DFT results

1. hydroxylated wurtzite ZnO(0001), with 5.6 bridging OH per nm², reaction O-H* + SnMe4 → O-SnMe3* + CH4 (first ligand exchange), 1.08 nm² cell: HSE06-D3(BJ)//r2SCAN+rVV10 (remark: r2SCAN+rVV10 missed its lab check on barriers; the polar slab has an unscreened field) activation barrier, largest rise from a minimum to a saddle 0.73 eV
2. pristine tetragonal SrTiO3(001) with TiO2 termination, etch step CH2F2(g) → CH2F (on 1 O and 1 Ti) + F (on 1 Ti) (CH2F2 breaking its C-F bond), 1.21 nm² surface cell: RPBE//r2SCAN+rVV10 (remark: not checked against measurements) ΔE‡ relative to the adsorbed state 1.27 eV, energy of the TS referenced to the separated reactants 1.38 eV, reverse reaction barrier 2.78 eV, overall activation barrier (maximum energy increase from any state to a subsequent one) 1.38 eV
3. bare anatase TiO2(101), reaction AlMe2(OiPr) → AlMe(OiPr)* + Me* (dissociative adsorption), 1.16 nm² cell: HSE06-D3(BJ)//r2SCAN+rVV10 (remark: r2SCAN+rVV10 missed its lab check on barriers; a lower path may exist) transition-state energy above the adsorbed reactants 0.79 eV, E(TS) − E(separated reactants) -1.94 eV, Ea,rev 1.04 eV
4. (101) surface of α-cristobalite SiO2 with 4.9 Q³ silanols per nm², reaction O-H* + Ti(OEt)4 → O-Ti(OEt)3* + EtOH (first ligand exchange), 1.63 nm² supercell: rev-vdW-DF2//r2SCAN+rVV10 (remark: r2SCAN+rVV10 missed its lab check on barriers) transition-state energy above the adsorbed reactants 0.30 eV, E(TS) − E(separated reactants) -1.06 eV, ΔE‡_rev (adsorbed products → TS) 0.44 eV, effective activation barrier E_eff (maximum height of any state above any preceding state, desorption included) 0.70 eV
5. fluorinated bixbyite In2O3(111) with 3.4 F/nm², ligand transfer F* + SiHCl(CH3)2 → H* + SiFCl(CH3)2, which hands H to a top In atom (originally bonded to 3 O and 3 F), 1.78 nm² surface cell: rev-vdW-DF2//r2SCAN+rVV10 (remark: r2SCAN+rVV10 missed its lab check on barriers; the reagent may bind far more strongly at the surface's O) ΔE‡ relative to the adsorbed state 0.89 eV, max_(i<j) (Ej − Ei) along the reaction path, including desorption 0.89 eV
6. fluorinated (-111) surface of monoclinic ZrO2 with 18.0 F atoms per nm², ligand transfer F* + Ga(CH3)3 → CH3* + GaF(CH3)2, which hands CH3 to a top Zr atom (originally bonded to 5 F and 3 O), 1.33 nm² surface cell: r2SCAN+rVV10 (remark: this method missed its lab check on barriers; a lower path may exist; the starting site has a lower form; the surface is metastable, as it has a lower form) ΔE‡ relative to the adsorbed state 0.61 eV, energy of the TS referenced to the separated reactants 0.04 eV, barrier for the reverse step, starting from the adsorbed products 0.51 eV
7. bare In0.5Ga0.5As(110), etch step CH3F(g) → CH3 (on 1 As) + F (on 1 Ga) (CH3F breaking its C-F bond), 1.46 nm² cell: rev-vdW-DF2//r2SCAN+rVV10 (remark: not checked against measurements; the alloy is an ordered stand-in) intrinsic activation barrier (referenced to the adsorbed reactants) 0.64 eV, ΔE‡ measured from the separated reactants 0.28 eV, Ea,rev 1.64 eV
8. (100) face of β-ZrF4, ligand transfer F* + SiBr4 → Br* + SiFBr3, which hands Br to a top Zr atom (originally bonded to 6 F), 1.54 nm² surface cell: r2SCAN+rVV10 (remark: this method missed its lab check on barriers) ΔE‡ relative to the adsorbed state 0.77 eV, energy of the TS referenced to the separated reactants 0.20 eV, barrier for the reverse step, starting from the adsorbed products 0.92 eV, max_(i<j) (Ej − Ei) along the reaction path, including desorption 0.77 eV
9. 3C-SiC(001)-2×1, otherwise covered with H, reaction H2(g) + Cl* → H* + HCl(g) (exchange with a surface group; the two bonds swap partners) at a surface Si atom, H* on an Si next to the site, 1.52 nm² cell: ωB97M-V//r2SCAN+rVV10 (remark: not checked against measurements) transition-state energy relative to the adsorbed state 2.24 eV, apparent barrier referenced to separated reactants 2.20 eV, ΔE‡_rev (adsorbed products) 1.56 eV
10. H-passivated Si(001)-2×1, reaction GeH3SiH3(g) + H* → SiH3* + GeH4(g) (exchange with a surface group; the molecule's Si atom gives one of its own H atoms to the leaving group, and takes the surface's) at a surface Si atom, 2.36 nm² supercell: HSE06-D3(BJ)//r2SCAN+rVV10 with a ωB97M-V cluster correction (remark: not checked against measurements; a lower path may exist) transition-state energy above the adsorbed reactants 2.16 eV, E(TS) − E(separated reactants) 1.66 eV, ΔE‡_rev (adsorbed products → TS) 2.05 eV, effective activation barrier E_eff (maximum height of any state above any preceding state, desorption included) 2.16 eV
11. H-covered diamond(110), reaction SiH3(g) + H* → SiH4(g) (abstraction by a radical) at a surface C atom, 1.07 nm² cell: HSE06-D3(BJ)//r2SCAN+rVV10 (remark: r2SCAN+rVV10 missed its lab check on barriers) transition-state energy relative to the adsorbed state 0.60 eV, apparent barrier referenced to separated reactants 0.32 eV, ΔE‡_rev (adsorbed products) 0.33 eV, ΔE‡_overall, largest rise from any state to a subsequent one, desorption step included 0.60 eV
12. H-terminated Ge(111) (one H per surface Ge atom), etch step (*Ge)GeH(OH)2 + HF(g) → *GeH + GeHF(OH)2(g) (HF breaking the last Ge-Ge back bond), 1.25 nm² surface cell: rev-vdW-DF2//r2SCAN+rVV10 (remark: r2SCAN+rVV10 missed its lab check on barriers) intrinsic activation barrier (referenced to the adsorbed reactants) 1.77 eV, ΔE‡ measured from the separated reactants 1.26 eV, ΔE‡_rev (adsorbed products → TS) 1.46 eV
13. β-Si3N4(0001) terminated with 6.0 NH2 and 6.0 NH groups per nm², reaction N-H* + B(OEt)3 → N-B(OEt)2* + EtOH (first ligand exchange), 1.50 nm² supercell: r2SCAN+rVV10 (remark: this method missed its lab check on barriers) transition-state energy above the adsorbed reactants 1.29 eV, E(TS) − E(separated reactants) 0.51 eV, ΔE‡_rev (adsorbed products → TS) 0.95 eV, effective activation barrier E_eff (maximum height of any state above any preceding state, desorption included) 1.29 eV
14. Si0.5Ge0.5(100)-(2×1), with one H on each dimer atom, etch step (*Ge)(*Si)GeH2 → the surface without it + GeH2(g) (GeH2 leaving; once the site has reacted with 1 H2), at the Ge that starts bonded to H at 1.53, H at 1.54, Si at 2.39 and Ge at 2.43 Å, whose 2.39 Å bond breaks, whose 2.43 Å bond breaks, 1.22 nm² cell: r2SCAN+rVV10 (remark: this method missed its lab check on barriers; no saddle was found; one random arrangement of the alloy) activation energy barrier 4.16 eV
15. amorphous sp² network of BN, reaction B-N + H2S → B-SH + H-N of one molecule with one B-N bond, at the bond giving the lowest saddle point located: r2SCAN on r2SCAN+rVV10 geometries (remark: barely checked against measurements; the glass is a bond-switching model; probably about 0.2 eV too low, to judge by coupled cluster on molecules) barrier height from the molecule's lowest-energy configuration adjacent to the bond 0.65 eV
16. chlorinated m-HfO2(-111), Cl areal density 9.2 × 10¹⁴ cm⁻², ligand transfer Cl* + SiI(CH3)3 → I* + SiCl(CH3)3, which hands I to a top Hf atom (originally bonded to 4 O and 3 Cl), 1.31 nm² surface cell: rev-vdW-DF2//r2SCAN+rVV10 (remark: r2SCAN+rVV10 missed its lab check on barriers; a lower path may exist; includes the strain of a crowded layer) ΔE‡ relative to the adsorbed state 2.00 eV, energy of the TS referenced to the separated reactants 1.62 eV